* cubic rubidium triiodoplumbate: PBEsol0 calculated band gap 2.47 eV
* monoclinic MoTe4W [Pm], (001)-plane biaxial strain: -3%, cell clamped out of plane: rev-vdW-DF2 density of states within about 0.4 eV of the Fermi level 0.297 states/eV per atom
* GaSb [Cmcm], at 2 GPa: SCAN (remark: doubtful: it includes the strain energy of another functional's geometry) enthalpy relative to the R-3m structure -221.4 meV/atom
* orthorhombic PdPt3 [Cmmm], -0.5% uniaxial strain parallel to [100]: EAM (force field) energy relative to the unstrained cell 0.235 meV/atom, uniaxial stress, positive in tension -0.976 GPa
* hcp elemental lithium, uniaxial ε_[11-20] = +2%, ε⊥ = 0: MEAM (force field) energy relative to the unstrained cell 0.519 meV/atom, uniaxial stress, positive in tension 0.380 GPa
* BaSeO4 [F-43m], at 7.5 GPa: HSE06@PBE calculated smallest direct gap 5.425 eV
* triclinic nickel tantalate [P-1]: GGA-PBEsol (remark: doubtful) hole mass (harmonic mean over directions) 4.233 m_e
* tetragonal CMn6NNi2 [P4/mmm]: PET-OMat-S (machine-learned potential) shear modulus (Hill average) 44.60 GPa, Young's modulus (Hill average) 115.3 GPa, elastic constant C11 167.5 GPa, elastic constant C12 59.74 GPa, elastic constant C13 48.93 GPa, elastic constant C33 182.6 GPa